Simulation summary

| Formula | System | Method | Remark | Result |
|---|---|---|---|---|
| reaction AlH(acac)* → Al(acac)* + H* on Mo(110) | acac: acetylacetonate | harmonic transition-state theory on r2SCAN+rVV10//rev-vdW-DF2 | the same calculation in rev-vdW-DF2 missed its lab check on barriers; no saddle, as the path falls straight to the products | log10 of the forward rate constant in s⁻¹ (200 °C) 11.9; log10 of the forward rate constant in s⁻¹ (300 °C) 12.0; log10 of the forward rate constant in s⁻¹ (400 °C) 12.2; log10 of the backward rate constant in s⁻¹ (300 °C, per site at unit coverages) 9.4 |
| bond cleavage in (CH3)3CNH2* yielding CH3C(CH2)(CH3)NH2* and H* on the (0001) facet of Ru after preadsorption of 1.9 C5H4Et per nm² | 1.59 nm² cell | harmonic transition-state theory on rev-vdW-DF2 | this method missed its lab check on clean surfaces' barriers; may be too fast, as any rise to the separated fragments isn't counted | log10 of the forward rate constant in s⁻¹ (200 °C) 6.4; log10 of the forward rate constant in s⁻¹ (300 °C) 7.4; log10 of the forward rate constant in s⁻¹ (400 °C) 8.2 |
| reaction SiCH3* + H* → CH4* + Si* on Si-terminated C54-TiSi2(111) | - | harmonic transition-state theory on r2SCAN+rVV10//rev-vdW-DF2 | the same calculation in rev-vdW-DF2 missed its lab check on barriers | log10 of the forward rate constant in s⁻¹ (200 °C, per site at unit coverages) -10.8; log10 of the forward rate constant in s⁻¹ (300 °C, per site at unit coverages) -6.5; log10 of the forward rate constant in s⁻¹ (400 °C, per site at unit coverages) -3.5 |
| CH2C(ads) → CHC(ads) + H(ads) on Si-terminated NbSi2(10-12) | - | harmonic transition-state theory on RPBE//rev-vdW-DF2 | - | log10 of the forward rate constant in s⁻¹ (200 °C) 5.9; log10 of the forward rate constant in s⁻¹ (300 °C) 7.1; log10 of the forward rate constant in s⁻¹ (400 °C) 7.9; log10 of the backward rate constant in s⁻¹ (300 °C, per site at unit coverages) 5.5 |
| surface reaction SiF2I* → SiFI* + F* on the Ni-terminated δ-Ni2Si(100) surface (axes b < a < c) | - | harmonic transition-state theory on RPBE//rev-vdW-DF2 | a bond is so stretched that an adsorbate may be little more than its pieces | log10 of the forward rate constant in s⁻¹ (200 °C) -0.4; log10 of the forward rate constant in s⁻¹ (300 °C) 1.9; log10 of the forward rate constant in s⁻¹ (400 °C) 3.5 |
| *CH2C(N)CH2O → *CH2C(CH2)N + *O over Cu(111) | - | harmonic transition-state theory on r2SCAN+rVV10//rev-vdW-DF2 | the same calculation in rev-vdW-DF2 missed its lab check on barriers | log10 of the forward rate constant in s⁻¹ (200 °C) 1.3; log10 of the forward rate constant in s⁻¹ (300 °C) 3.4; log10 of the forward rate constant in s⁻¹ (400 °C) 4.9; log10 of the backward rate constant in s⁻¹ (300 °C, per site at unit coverages) 6.1 |
| the reaction cod* → cyclo[CCH2CH2CHCHCH2CH2CH]* + H* on Al-terminated θ-CuAl2(001) | cod: 1,5-cyclooctadiene | harmonic transition-state theory on r2SCAN+rVV10//rev-vdW-DF2 | the same calculation in rev-vdW-DF2 missed its lab check on barriers | log10 of the forward rate constant in s⁻¹ (200 °C) -0.5; log10 of the forward rate constant in s⁻¹ (300 °C) 1.7; log10 of the forward rate constant in s⁻¹ (400 °C) 3.2; log10 of the backward rate constant in s⁻¹ (300 °C, per site at unit coverages) 3.5; log10 of the reaction probability per collision from the gas (300 °C) -3.4 |
| *SiF3 → *SiF2 + *F on the Ni/Si-terminated NiSi(111) facet | - | harmonic transition-state theory on r2SCAN+rVV10//rev-vdW-DF2 | the same calculation in rev-vdW-DF2 missed its lab check on barriers | log10 of the forward rate constant in s⁻¹ (200 °C) 6.0; log10 of the forward rate constant in s⁻¹ (300 °C) 7.2; log10 of the forward rate constant in s⁻¹ (400 °C) 7.9; log10 of the backward rate constant in s⁻¹ (300 °C, per site at unit coverages) 4.3 |
| Sc(CH3CH(CH2)CH3)Br2* + H* → ScBr2* + CH3CH(CH3)CH3* on the Al/Sc-terminated Al3Sc(111) surface | - | harmonic transition-state theory on rev-vdW-DF2 | this method missed its lab check on barriers; the saddle is only one stage's, and another may be higher; DFT didn't follow the whole path | log10 of the forward rate constant in s⁻¹ (200 °C, per site at unit coverages) 5.4; log10 of the forward rate constant in s⁻¹ (300 °C, per site at unit coverages) 6.7; log10 of the forward rate constant in s⁻¹ (400 °C, per site at unit coverages) 7.7; log10 of the backward rate constant in s⁻¹ (300 °C, per site at unit coverages) 6.9 |
| SiH3SiH2SiH2* dissociation to SiH2SiH2* + SiH3* on Si-terminated MoSi2(112) (tetragonal phase) | - | harmonic transition-state theory on rev-vdW-DF2 | this method missed its lab check on barriers | log10 of the forward rate constant in s⁻¹ (200 °C) 3.9; log10 of the forward rate constant in s⁻¹ (300 °C) 5.3; log10 of the forward rate constant in s⁻¹ (400 °C) 6.3; log10 of the backward rate constant in s⁻¹ (300 °C, per site at unit coverages) -2.0 |
| scission of CH2CH* into C2H2* and H* on the (011) face of PtSi terminated by Si (axes b < a < c) | - | harmonic transition-state theory on RPBE//rev-vdW-DF2 | - | log10 of the forward rate constant in s⁻¹ (200 °C) -4.1; log10 of the forward rate constant in s⁻¹ (300 °C) -1.3; log10 of the forward rate constant in s⁻¹ (400 °C) 0.7; log10 of the backward rate constant in s⁻¹ (300 °C, per site at unit coverages) -1.1 |
| reaction Ti(N(CH3)2)2(NH2)Cl* → Ti(N(CH3)2)2Cl* + NH2* on N/Ti-terminated TiN(100) | - | harmonic transition-state theory on r2SCAN+rVV10//rev-vdW-DF2 | the same calculation in rev-vdW-DF2 missed its lab check on barriers | log10 of the forward rate constant in s⁻¹ (200 °C) -3.6; log10 of the forward rate constant in s⁻¹ (300 °C) -0.5; log10 of the forward rate constant in s⁻¹ (400 °C) 1.6; log10 of the backward rate constant in s⁻¹ (300 °C, per site at unit coverages) 10.2 |
| WF6* + SiH3* -> WF5* + SiH3F* on Si-terminated tetragonal WSi2 (112) | - | harmonic transition-state theory on RPBE//rev-vdW-DF2 | only an estimate, as no saddle converged | log10 of the forward rate constant in s⁻¹ (200 °C, per site at unit coverages) 4.0; log10 of the forward rate constant in s⁻¹ (300 °C, per site at unit coverages) 5.2; log10 of the forward rate constant in s⁻¹ (400 °C, per site at unit coverages) 6.1; log10 of the backward rate constant in s⁻¹ (300 °C, per site at unit coverages) 6.9 |
| reaction Ti(CH3CH(CH3)O)4* + H* → Ti(CH3CH(CH3)O)3* + CH3CH(CH3)OH* on Al-terminated γ-TiAl(110) | - | harmonic transition-state theory on optB88-vdW//rev-vdW-DF2 | the same calculation in rev-vdW-DF2 missed its lab check on barriers | log10 of the forward rate constant in s⁻¹ (200 °C, per site at unit coverages) -8.3; log10 of the forward rate constant in s⁻¹ (300 °C, per site at unit coverages) -4.2; log10 of the forward rate constant in s⁻¹ (400 °C, per site at unit coverages) -1.3; log10 of the backward rate constant in s⁻¹ (300 °C, per site at unit coverages) 7.2 |
| scission of SiHF2* into SiF2* and H* on the (011) face of IrSi terminated by Si (axes b < a < c) | - | harmonic transition-state theory on rev-vdW-DF2 | this method missed its lab check on barriers; the barrier may be far too high, as the path may not begin at the reactant's lowest pose | log10 of the forward rate constant in s⁻¹ (200 °C) 7.7; log10 of the forward rate constant in s⁻¹ (300 °C) 8.5; log10 of the forward rate constant in s⁻¹ (400 °C) 9.1; log10 of the backward rate constant in s⁻¹ (300 °C, per site at unit coverages) 5.8 |
| *NH3 → *NH2 + *H over Rh(211) | - | harmonic transition-state theory on r2SCAN+rVV10//rev-vdW-DF2 | the same calculation in rev-vdW-DF2 missed its lab check on barriers; the slab's lower magnetic state isn't used | log10 of the forward rate constant in s⁻¹ (200 °C) 4.3; log10 of the forward rate constant in s⁻¹ (300 °C) 5.6; log10 of the forward rate constant in s⁻¹ (400 °C) 6.5; log10 of the backward rate constant in s⁻¹ (300 °C, per site at unit coverages) 1.8; log10 of the reaction probability per collision from the gas (300 °C) 0.0 |
| *Co(CH2CHCH2) → *Co(CH2CHCH) + *H on the Al/Co-terminated CoAl(110) facet | - | harmonic transition-state theory on optB88-vdW//rev-vdW-DF2 | the same calculation in rev-vdW-DF2 missed its lab check on barriers; the program warned about an electronic state | log10 of the forward rate constant in s⁻¹ (200 °C) 7.8; log10 of the forward rate constant in s⁻¹ (300 °C) 8.7; log10 of the forward rate constant in s⁻¹ (400 °C) 9.2 |
| reaction Si2* → 2 Si* on Si-terminated CoSi2(111) | - | harmonic transition-state theory on RPBE//rev-vdW-DF2 | - | log10 of the forward rate constant in s⁻¹ (200 °C) 10.3; log10 of the forward rate constant in s⁻¹ (300 °C) 10.7; log10 of the forward rate constant in s⁻¹ (400 °C) 11.0; log10 of the backward rate constant in s⁻¹ (300 °C, per site at unit coverages) 6.0 |
| the reaction SiCl2N(CH3)2* → SiClN(CH3)2* + Cl* on Si-terminated TaSi2(10-12) | - | harmonic transition-state theory on rev-vdW-DF2 | this method missed its lab check on barriers; the barrier may be far too high, as the path may not begin at the reactant's lowest pose | log10 of the forward rate constant in s⁻¹ (200 °C) 6.1; log10 of the forward rate constant in s⁻¹ (300 °C) 7.3; log10 of the forward rate constant in s⁻¹ (400 °C) 8.2; log10 of the backward rate constant in s⁻¹ (300 °C, per site at unit coverages) 5.3 |
| fragmentation of surface-bound Al(N(CH3)2)3Cl into Al(N(CH3)2)2Cl and N(CH3)2 adsorbates on the aluminum-terminated (100) face of RuAl | - | harmonic transition-state theory on rev-vdW-DF2 | this method missed its lab check on barriers | log10 of the forward rate constant in s⁻¹ (200 °C) 6.7; log10 of the forward rate constant in s⁻¹ (300 °C) 7.8; log10 of the forward rate constant in s⁻¹ (400 °C) 8.5; log10 of the backward rate constant in s⁻¹ (300 °C, per site at unit coverages) 6.0 |
| the reaction SiCl* → Cl* + Si* on Co(0001) | - | harmonic transition-state theory on rev-vdW-DF2 | this method missed its lab check on barriers | log10 of the forward rate constant in s⁻¹ (200 °C) 7.7; log10 of the forward rate constant in s⁻¹ (300 °C) 8.6; log10 of the forward rate constant in s⁻¹ (400 °C) 9.2; log10 of the backward rate constant in s⁻¹ (300 °C, per site at unit coverages) 8.0 |
| reaction Ir(acac)3* + O* → Ir(acac)2* + CH3C(O)2CHC(CH3)O* on Ir(111) | acac: acetylacetonate | harmonic transition-state theory on rev-vdW-DF2 | this method missed its lab check on barriers; the path may rise further; the barrier may be far too high, as the path may not begin at the reactant's lowest pose; only an estimate, as no saddle converged | log10 of the forward rate constant in s⁻¹ (200 °C, per site at unit coverages) -7.8; log10 of the forward rate constant in s⁻¹ (300 °C, per site at unit coverages) -4.1; log10 of the forward rate constant in s⁻¹ (400 °C, per site at unit coverages) -1.6; log10 of the backward rate constant in s⁻¹ (300 °C, per site at unit coverages) -11.2 |
| Ir(C2H5)(CO)3(ads) → Ir(CO)3(ads) + C2H5(ads) on mixed-terminated (Al/Ir) IrAl(110) | - | harmonic transition-state theory on rev-vdW-DF2 | this method missed its lab check on barriers | log10 of the forward rate constant in s⁻¹ (200 °C) 1.1; log10 of the forward rate constant in s⁻¹ (300 °C) 3.1; log10 of the forward rate constant in s⁻¹ (400 °C) 4.5; log10 of the backward rate constant in s⁻¹ (300 °C, per site at unit coverages) 1.1 |
| the reaction Hf(CH3NCH2)* → Hf* + CH3NCH2* on Hf/N-terminated HfN(100) | - | harmonic transition-state theory on RPBE//rev-vdW-DF2 | the program warned about an electronic state | log10 of the forward rate constant in s⁻¹ (200 °C) -3.3; log10 of the forward rate constant in s⁻¹ (300 °C) -0.5; log10 of the forward rate constant in s⁻¹ (400 °C) 1.6; log10 of the backward rate constant in s⁻¹ (300 °C, per site at unit coverages) 6.9 |